{"compound": "TlAl2As3", "space_group": "Cc", "system": "wavelength: 630, thickness: 600, diameter: 10, bias: 0.5, gap: HSE06, bands: semilocal", "method": "HSE06, with r2SCAN's spin-orbit correction", "calculated absorber energy bandgap (E_g) in the photodiode [eV]": 1.28}
{"compound": "CeMgSbN", "space_group": "P4/nmm", "method": "HSE06, with r2SCAN's spin-orbit correction", "calculated absorber energy bandgap (E_g) in the photodiode [eV]": 0.59}
{"compound": "Ga3GeSbAs2", "space_group": "Imm2", "system": "wavelength: 850, thickness: 800, diameter: 10, bias: 2.8, gap: HSE06, bands: hse06", "method": "HSE06, with r2SCAN's spin-orbit correction", "calculated absorber energy bandgap (E_g) in the photodiode [eV]": 0.75}
{"compound": "CaSnN2", "space_group": "R-3m", "system": "wavelength: 355, thickness: 2000, diameter: 50, bias: 3, gap: HSE06, bands: semilocal, electron mobility: 240, hole mobility: 68, shift: 0.3", "method": "HSE06, with r2SCAN's spin-orbit correction and a shift set by hand", "remark": "with an input set by hand", "calculated absorber energy bandgap (E_g) in the photodiode [eV]": 3.15}
{"compound": "Al2CS", "space_group": "I-42d", "system": "wavelength: 405, thickness: 400, diameter: 20, bias: 0.8, gap: HSE06, bands: semilocal", "method": "HSE06, without spin-orbit coupling", "calculated absorber energy bandgap (E_g) in the photodiode [eV]": 2.52}
{"compound": "sillenite Bi12GeO20", "system": "wavelength: 248, thickness: 2000, diameter: 50, bias: 3, gap: HSE06, bands: semilocal", "method": "HSE06, with r2SCAN's spin-orbit correction", "calculated absorber energy bandgap (E_g) in the photodiode [eV]": 3.37}
{"compound": "TiSi39C40", "space_group": "Cm", "system": "wavelength: 355, thickness: 2000, diameter: 80, bias: 5, gap: HSE06, bands: semilocal", "method": "HSE06, without spin-orbit coupling", "calculated absorber energy bandgap (E_g) in the photodiode [eV]": 2.91}
{"compound": "Hg4ZnAs2Br4", "space_group": "I-4", "system": "wavelength: 355, thickness: 2000, diameter: 80, bias: 5, gap: HSE06, bands: semilocal", "method": "HSE06, with r2SCAN's spin-orbit correction", "calculated absorber energy bandgap (E_g) in the photodiode [eV]": 2.49}
{"compound": "ordered RuTe1.75Se0.25", "space_group": "R3", "system": "wavelength: 670, thickness: 2500, diameter: 30, bias: 5, gap: HSE06, bands: semilocal, shift: 0.13", "method": "HSE06, with r2SCAN's spin-orbit correction and a shift set by hand", "remark": "with an input set by hand", "calculated absorber energy bandgap (E_g) in the photodiode [eV]": 0.97}
{"compound": "Zn6Ge5SiAs12", "space_group": "I-4", "method": "HSE06, with r2SCAN's spin-orbit correction", "calculated absorber energy bandgap (E_g) in the photodiode [eV]": 0.89}
{"compound": "Sr2LaAlGe2O9", "space_group": "P3m1", "system": "wavelength: 248, thickness: 2000, diameter: 50, bias: 3, gap: HSE06, bands: semilocal", "method": "HSE06, with r2SCAN's spin-orbit correction", "calculated absorber energy bandgap (E_g) in the photodiode [eV]": 3.78}
{"compound": "wurtzite silicon carbide", "system": "wavelength: 193, thickness: 1000, diameter: 30, bias: 2, gap: HSE06, bands: semilocal", "method": "HSE06, without spin-orbit coupling", "calculated absorber energy bandgap (E_g) in the photodiode [eV]": 3.16}